Task: estimate the transition-state theory on HSE06-D3(BJ)//r²SCAN+rVV10 result for the reaction OctPO3H2 → C8H18O3P* + H* (by O-H scission, opening one of the surface's Si-O bonds; OctPO3H2 = octylphosphonic acid) on amorphous SiO<sub>2</sub> film surface with an areal OH density of 4.1/nm² (2.90 nm² supercell, gas pressure 10 Pa) (remark: r2SCAN+rVV10 missed its lab check on sticking probabilities; a lower path may exist; one patch of a glass that a learned potential made; the product can fall back, so it assumes a further step that takes 1 s; the slab has a lower form).
Answer: log10 of the net rate per site in s⁻¹ at 150 °C, ignoring competing reactions 0.8, log10 of the net rate per site in s⁻¹ at 250 °C, ignoring competing reactions 0.5, log10 of the net rate per site in s⁻¹ at 350 °C, ignoring competing reactions -1.8 and log10 of the net rate per site in s⁻¹ at 450 °C, ignoring competing reactions -4.0

Task: estimate the HSE06 ΔSCF on r²SCAN geometries result for an In atom (with a share of the trapped electrons; neighbours O at 2.09, 2.11, 2.18 and 2.39 Å; nearest metal In at 2.68 Å; 4.05 Å from the defect) at interstitial H (charge -1; as a hydroxyl; nearest metals Ga at 2.5 Å, Zn at 2.7 Å, In at 3.0 Å, In at 3.2 Å and Zn at 3.6 Å) in amorphous-phase InGaZnO<sub>4</sub> (remark: not checked against measurements; a learned potential made the glass; metals trap two of the electrons, and in HSE06 such forms are almost never as stable as charge +1; includes a lasting rearrangement of the glass; without the cell's charged background, about 0.2 eV higher per unit of positive charge).
Answer: In 3d binding energy relative to the average for indium in the defect-free film -0.34 eV

Task: estimate the ωB97M-V//ωB97X-D3(BJ) result for gaseous RuO(OH) (name: hydroxooxoruthenium) (remark: a ground state's spin is unsure).
Answer: Ru 5s contribution to the orbital occupied by the extra electron at the optimized anion geometry 49 %, Ru 4d contribution to the orbital occupied by the extra electron at the optimized anion geometry 35 %, O 2p contribution to the orbital occupied by the extra electron at the optimized anion geometry 14 % and √⟨r²⟩ of the excess-electron orbital at the anion's equilibrium structure 1.8 Å

Q: What does DD-PBE0 on HSE06 geometries give for the (C<sub>O</sub>–Va<sub>O</sub>) defect complex in beta-gallium oxide (C2/m) (charge +1, spin 1/2, on the O site with 3 Ga at a mean 1.91 Å and the O site with 4 Ga at a mean 2.01 Å, about Cs symmetry, nucleus: C with 3 Ga at 1.91 to 1.94 Å, part of the defect and with the most spin) (remark: this charge is never the stable one)?
A: The isotropic ¹³C hyperfine coupling constant is 116 MHz, the axial component b of the carbon-13 hyperfine tensor (A∥ = a + 2b) is 68.9 MHz and the net unpaired spin inside the atomic Voronoi polyhedron is 0.833 electrons.

Task: estimate the transition-state theory with Eckart tunneling on ωB97M-V//ωB97X-D3(BJ) (ωB97X-V for some structures) result for the gas-phase reaction MoCl5 + SiH3NHSiH3 → Mo(N(SiH3)2)Cl4 + HCl (second reactant: a molecular model of an imide bridge; surface modeled: silicon nitride) (remark: not checked against measurements).
Answer: log10 of the per-collision reaction probability at 100 °C in the high-pressure limit -11.5, log10 of the per-collision reaction probability at 200 °C in the high-pressure limit -10.5, log10 of the per-collision reaction probability at 300 °C in the high-pressure limit -9.8 and log10 of the per-collision reaction probability at 400 °C in the high-pressure limit -9.2

Q: What does DFT (r2SCAN) give for an O atom (bonded to 2 In and 1 Zn; 2.76 Å from the defect) at an O vacancy holding one H (charge -1; as H on metal; the missing O was bonded to 3 In; nearest metals In at 1.9 Å, In at 2.2 Å, In at 2.4 Å, In at 2.5 Å and Ga at 3.6 Å) in a-InGaZnO (In:Ga:Zn = 5:1:6) (remark: such values missed their lab check; a learned potential made the glass; it may ionize in a larger cell; metals trap two of the electrons, and in HSE06 such forms are almost never as stable as charge +1; includes a lasting rearrangement of the glass)?
A: The ¹⁷O quadrupole coupling C_Q (eQV_zz/h) is 5.24 MHz and the quadrupolar asymmetry parameter η<sub>Q</sub> is 0.15.

Task: estimate the r²SCAN on r²SCAN+rVV10 geometries result for a surface Si atom (bonded to 3 N, and to C of the adsorbate; 0.2 Å below the adsorbate-free surface's top heavy atom) beside intact adsorbed InMe3 on clean β-Si<sub>3</sub>N<sub>4</sub>(0001) slab (coverage = 0.67/nm2) (remark: the surface is metastable, as it has a lower form; partly dissociated, with a bond stretched by over 18%; at best metastable, as a reacted form is lower).
Answer: atoms-in-molecules (AIM) charge on Si in the ground state 2.99 e and Si Bader charge (core-hole state, incl. hole charge) 2.71 e

Task: estimate the r²SCAN-D4//PBE0-D3(BJ) result for the gas-phase reaction Nb(OMe)5 + H2O → Nb(OH)(OMe)4 + MeOH (remark: not checked against measurements).
Answer: ΔH_298K for the reaction 5.0 kJ/mol

Task: estimate the RPBE ΔSCF on r²SCAN+rVV10 geometries result for a C atom (bonded to H, 2 C and Ru, and to Ru of the surface; one of 2 alike) of intact adsorbed (benzene)(1,3-cyclohexadiene)ruthenium on bare RuAl(110) (coverage 1.00 per nm²) (remark: not checked against measurements; partly dissociated, with a bond stretched by over 18%; at best metastable, as a reacted form is lower).
Answer: core-level C 1s binding-energy shift (relative to C bonded to H, 2 C and Ru in gaseous Ru(C6H6)(chd), 1.42, 1.43 and 2.13 Å from its heavy neighbours, after adding the adsorbate-free surface's work function) -0.07 eV

Task: estimate the rev-vdW-DF2 result for SiHCH3 adsorbed on Si-terminated tetragonal WSi2(112).
Answer: q<sub>Bader</sub>(ads) 0.25 e, change in work function due to adsorption of one adsorbate per 1.24 nm² -0.17 eV and maximum harmonic vibrational wavenumber of the adsorbate 3016 cm^-1

Task: estimate the HSE06 on r²SCAN geometries result for an In atom (bonded to 5 O; 2.62 Å from the defect) at interstitial H (charge +1; as a hydroxyl; nearest metals Zn at 2.5 Å, In at 2.6 Å, Ga at 2.6 Å, In at 3.3 Å and Ga at 3.4 Å) in amorphous In-Ga-Zn oxide (In:Ga:Zn = 4:2:3) (remark: such values missed their lab check, which had only other elements; a learned potential made the glass; includes a lasting rearrangement of the glass).
Answer: ¹¹⁵In nuclear quadrupole coupling constant (C_Q) 223 MHz

Task: estimate the PW6B95-D3(BJ)//ωB97X-D3(BJ) result for the gas-phase insertion reaction of SiF<sub>2</sub> with Al(CH<sub>3</sub>)<sub>2</sub>Cl giving Al(SiF<sub>2</sub>CH<sub>3</sub>)(CH<sub>3</sub>)Cl.
Answer: 298 K reaction enthalpy -129.0 kJ/mol

Q: What does r²SCAN+rVV10 give for Al(NMe2)3 adsorbed on hydroxylated anatase TiO2(001), with 4.7 terminal OH per nm² (coverage 0.78 per nm², reacted: AlC6H20N3 (with H2 from the surface, on O)) (remark: not checked against measurements; the real surface's reconstruction is left out; counts from the monomer, though the vapour can be largely dimers; other products may be lower)?
A: The energy of reactive adsorption from the gas phase, negative for exothermic adsorption is -3.53 eV.

Q: What does LAK on r²SCAN geometries give for an O atom (bonded to 1 Ga and 2 Zn; 2.87 Å from the defect) at interstitial H (charge +1; as a hydroxyl; nearest metals Zn at 2.2 Å, Zn at 2.5 Å, Zn at 2.5 Å, In at 2.7 Å and Zn at 3.1 Å) in a-InGaZnO (In:Ga:Zn = 1:1:2) (remark: such values missed their lab check; a learned potential made the glass)?
A: The ¹⁷O quadrupole coupling C_Q (eQV_zz/h) is 5.98 MHz.

Q: What does r²SCAN ΔSCF on HSE06 geometries give for an N atom (bonded to 2 Si at 1.69 Å with an angle of 131°; 4.8 Å from the defect's centre; 1.6 Å into the amorphous Si3N4 from the interface at the N face (000-1) of GaN) at an N vacancy (charge -1; 5.5 Å into the amorphous Si3N4 from the interface at the Ga face (0001) of GaN) in a stack of Si<sub>3</sub>N<sub>4</sub>/GaN system (polar GaN orientations) (remark: atoms' shifts narrowly missed their lab check; one small model of the interface; includes a wider rearrangement of the stack; atoms move off their sites; a bond of the stack has broken)?
A: The ΔE<sub>B</sub>(N 1s) relative to the same atom in the defect-free system is -0.15 eV.

Q: What does hybrid DFT (HSE06) give for a Si dangling bond (backed by three N) near the interface of Si3N4 on the polar faces of Al0.25Ga0.75N (5.1 Å into the amorphous Si3N4 from interface 2, the N face, (000-1), of Al0.25Ga0.75N against Si3N4) (remark: one site in one model; shallow levels aren't counted)?
A: The thermodynamically stable charge state for E<sub>F</sub> at the Al<sub>0.25</sub>Ga<sub>0.75</sub>N valence band maximum is 1 e and the stable charge q at the Al<sub>0.25</sub>Ga<sub>0.75</sub>N conduction-band edge Fermi level position is -1 e.

Task: estimate the ωB97M-V//ωB97X-D3(BJ) result for dissociative electron capture by gaseous HfOBr<sub>2</sub> to give HfBr<sub>2</sub> + O⁻ (remark: not checked against measurements; spin-contaminated).
Answer: thermodynamic threshold (T = 0 K) 5.69 eV

Task: estimate the RPBE ΔSCF on r²SCAN+rVV10 geometries result for a surface Ti atom (bonded to 2 O and 3 N, and to N of the adsorbate; 1.1 Å below the adsorbate-free surface's top heavy atom; one of 2 alike) beside intact adsorbed NO on O/TiN(111) (1 ML in bulk-continuation N sites, 1/3 of the O present as OH) (coverage = 1.08/nm2) (remark: its lab check passed, but had no case like this; an idealized termination; a bond of the surface opens).
Answer: Ti 2p3/2 relative binding energy (substrate line set to zero) 0.31 eV

Task: estimate the vdW-DF2 result for Hf(MeCp)2Me(OMe) adsorbed on Ru(0001), with a quarter layer of O in hcp hollows (2×2) (coverage 0.57 per nm², reacted: split into HfC13H17O (on O) and CH3 (on Ru), 1 Hf-C bond opened) (remark: not checked against measurements; other products may be lower).
Answer: energy of reactive adsorption from the gas phase, negative for exothermic adsorption -1.88 eV

Q: What does B2GP-PLYP-D3(BJ)//ωB97X-D3(BJ) give for the WO<sub>2</sub>⁻ + S dissociation channel of electron attachment to an isolated WO<sub>2</sub>S molecule (remark: not checked against measurements; spin-contaminated)?
A: The thermodynamic threshold (T = 0 K) is 2.69 eV.

Task: estimate the r²SCAN+rVV10 result for the reaction C2H5* → H* + C2H4(g) (β-hydride elimination; the group's β H atom goes to a surface As atom that is bonded to its site) at two bonded surface atoms (Ga-C2H5 and bare As) on otherwise clean (110)-oriented GaAs surface (slab model with a 1.35 nm² lateral cell).
Answer: Bader charge of reacting As (TS) -0.47 e, Bader charge of reacting Ga (TS) 0.88 e and Bader charge of reacting H (TS) -0.08 e

Q: What does HSE06 + Boltzmann transport with a constant mean free path give for LiRhIn<sub>2</sub> (Fm-3m) (relaxed using the r2SCAN functional) (remark: the same calculation in r2SCAN missed its lab check)?
A: The ordinary Hall coefficient R<sub>0</sub> in the weak-field limit at 295 K (negative for electron-like carriers) is 0.794 ×10⁻¹⁰ m³/C.

Q: What does RPBE//r²SCAN+rVV10 give for the etch step *NbCl3 + *Cl → NbCl4(g) (the Nb is an adatom, and takes Cl from the terrace) on Nb(110) with 4.9 Cl per nm² on its terrace (1.23 nm² cell) (remark: not checked against measurements; the open-shell product is less sure)?
A: The overall barrier including desorption (largest rise from any state to a later one) is 2.37 eV.

Q: What does r²SCAN + T-matrix and Boltzmann transport give for the W<sub>Ge</sub> defect in zinc blende Ge<sub>0.5</sub>Si<sub>0.5</sub> (chemically ordered model, uncharged defects at 1E20/cm³, 2 unpaired e⁻ per defect) (remark: this method missed its lab check; leaves out scattering by the defect's spin or reorientation; the real, disordered material conducts heat much less well)?
A: The average rate of phonon scattering by defects at 0.5 THz is 0.042 ns⁻¹, the average rate of phonon scattering by defects at 1 THz is 0.81 ns⁻¹, the average rate of phonon scattering by defects at 1.5 THz is 6.7 ns⁻¹, the average rate of phonon scattering by defects at 2 THz is 92 ns⁻¹, the average rate of phonon scattering by defects at 3 THz is 100 ns⁻¹ and the average rate of phonon scattering by defects at 4 THz is 63 ns⁻¹.

Q: What does RPBE on r²SCAN+rVV10 geometries give for a shorted FeCAP made of (111)-oriented Pca21 Hf<sub>0.5</sub>Zr<sub>0.5</sub>O<sub>2</sub> and Ru(0001) electrodes (6 cation layers, ordered alloy, hcp Ru strained to match the film, abrupt interfaces, single domain, P referenced to cubic fluorite, 1/2 extra N per outermost cation at the top interface, P pointing toward that interface) (remark: not checked against measurements; includes any change in the interface's reconstruction)?
A: The ΔE vs. the stoichiometric interface (ref. N<sub>2</sub>, 0 K, uncorrected) is -0.42 eV per N added.

Task: estimate the rev-vdW-DF2 result for decomposition of adsorbed SiCl<sub>2</sub>SiCl<sub>3</sub> to adsorbed SiCl<sub>3</sub> and adsorbed SiCl<sub>2</sub> on Co/Si-terminated CoSi<sub>2</sub>(110) (remark: not checked against measurements).
Answer: reaction energy at infinite separation of the adsorbed species -0.40 eV

Task: estimate the transition-state theory on optB88-vdW//r²SCAN+rVV10 result for GaCl3 adsorbed on a full inhibitor layer of aniline (bound by aniline → C6H6N* + ½ H2; 2.6 per nm²), less one molecule per cell, on clean Mo(110) surface (1.54 nm² supercell, gas pressure 10 Pa) (remark: not checked against measurements; with estimated vibrations).
Answer: log10 θ<sub>mol</sub>,eq (fractional, non-reactive) at 250 °C 0.0

Task: estimate the HSE06 + Boltzmann transport with a constant relaxation time result for rhodplumsite (Rh<sub>3</sub>Pb<sub>2</sub>S<sub>2</sub>) (relaxed using the r2SCAN functional) (remark: the same calculation in r2SCAN missed its lab check on Hall coefficients for a constant mean free path).
Answer: ordinary R<sub>H</sub> at 295 K (H ∥ a, low-field limit, negative if electron-like) -1.73 ×10⁻¹⁰ m³/C, ordinary weak-field Hall coefficient at 295 K with the field along the c axis (negative for electron-like carriers) 0.788 ×10⁻¹⁰ m³/C and direction-averaged ordinary low-field Hall coefficient R<sub>H</sub> at 295 K (negative for electrons) -0.893 ×10⁻¹⁰ m³/C

Task: estimate the DFT (r2SCAN) result for the Ru<sub>Cu</sub> defect in cuprous oxide (Cu<sub>2</sub>O) (Pn-3m).
Answer: ruthenium Bader net charge at a total defect charge of +1 0.58 e, ruthenium Bader net charge at a total defect charge of 0 0.43 e and ruthenium Bader net charge at a total defect charge of -1 0.29 e

Task: estimate the PBEsol at r²SCAN's lattice result for the (C<sub>O</sub>–Mg<sub>Hf</sub>) defect complex in ordered Hf<sub>0.5</sub>Zr<sub>0.5</sub>O<sub>2</sub> (Pc) (polar orthorhombic phase, Hf and Zr in alternate (001) planes, charge +2, at a 3-fold site of O, C1 symmetry, local vibrational mode: the 2nd highest of 3, mainly a stretch of O-C) (remark: its lab check passed, but had no case like this).
Answer: ω<sub>harm</sub> 1188 cm^-1

Q: What does transition-state theory on HSE06-D3(BJ)//r²SCAN+rVV10 give for the reaction O-H* + Si(nPr)Cl3 → O-Si(nPr)Cl2* + HCl (Si(nPr)Cl3 = trichloro(propyl)silane) on amorphous Al2O3 with 7.2 OH per nm² (1.11 nm² cell, gas at 10 Pa) (remark: r2SCAN+rVV10 missed its lab check on sticking probabilities; one patch of a glass that a learned potential made; other bonds change too; the slab has a lower form)?
A: The decadic logarithm of the reverse reaction rate constant, k in s⁻¹, at 250 °C is 4.4 and the log10 of the reaction probability per surface collision at 250 °C is 0.0.

Q: What does harmonic transition-state theory on r²SCAN+rVV10//rev-vdW-DF2 give for hydrogen loss from adsorbed CNH (CNH* → CN* + H*) on the Si/Ti-terminated C54-TiSi<sub>2</sub>(131) slab with bulk axes a < b < c (remark: the same calculation in rev-vdW-DF2 missed its lab check on barriers)?
A: The 200 °C forward rate constant, log10(k/s⁻¹) is 4.0, the 300 °C forward rate constant, log10(k/s⁻¹) is 5.7, the 400 °C forward rate constant, log10(k/s⁻¹) is 6.8 and the log10 of the site-normalized backward rate constant in s⁻¹ at unit coverages, 300 °C is 4.5.